DFT results

r²SCAN+D3(BJ)-ATM predicts that NbTi3CN3 (space group P3m1) has a magnetic moment per atom of 0.3 μ_B/atom.
DFT-PBEsol predicts that MnRuAuAl (space group F-43m) has a density of 11.09 g/cm^3, a mean nearest-neighbor separation of 2.644 Å, a length of lattice vector a of 6.105 Å and a mean Au-site bond distance (CN = 8) of 2.644 Å.
DFT-r2SCAN gives the manganese gallium silicide MnGaSi (space group I4/mmm) (biaxially strained by -1% in the (001) plane) a lowest optical phonon frequency at Γ (imaginary shown as negative) of 93.36 cm-1.
DFT-PBEsol gives GaAl2PAs2 (space group P3m1) a V/N of 22 A^3/atom.
DFT (LDA) gives Ca2Mg3InZn4 intermetallic (space group C222) a computed electronic band gap of 0.0 eV.
DFT-r2SCAN gives lanthanum tantalate (space group C2/c) a computed smallest direct gap of 4.801 eV.
DFT-r2SCAN predicts that the titanium ruthenium silicide TiRuSi (space group P-62m) has a near-Fermi-level density of states (DOS, window half-width ≈ 0.2 eV) of 0.571 states/eV per atom.
DFT-PBEsol predicts that the cesium rubidium tin oxide CsRbSn2O3 (space group R-3m) (biaxially strained by -0.8% in the (10-10) plane) has a lowest optical phonon frequency at Γ (imaginary shown as negative) of 44.26 cm-1.
DFT-HSE06 predicts that the magnesium cadmium sulfide Mg2Cd3S5 (space group R3m) has a computed electronic band gap of 2.7 eV.
DFT-r2SCAN predicts that HgSc4Sb4S (space group R3m) (remark: doubtful) has a mh* (harmonic average over directions) of 1.386 m_e.
DFT-HSE06 gives ZrTi2GeO8 (space group Cmmm) a computed smallest direct gap of 3.584 eV.
WC gives Sc2ZrMg intermetallic (space group Pmm2) a near-Fermi-level density of states (DOS, window half-width ≈ 0.2 eV) of 1.487 states/eV per atom and an average band velocity magnitude at EF of 1.881 10⁵ m/s.
DFT-r2SCAN predicts that Al7PSb6 (space group I-4m2) has a formation energy from the elements of -0.3 eV per atom.
SevenNet-0 (machine-learned potential) gives the lutetium indium fluoride Lu2InF7 (space group Cmmm) a formation energy from the elements of -3.7 eV per atom.
DFT-r2SCAN predicts that GaZrCN (space group R3m) (remark: doubtful) has a conduction-band effective mass of 0.78 m_e.
DFT-PBEsol predicts that the cadmium mercury zinc telluride CdHgZn2Te4 (space group P-42m) has a conduction-band effective mass of 0.04 m_e.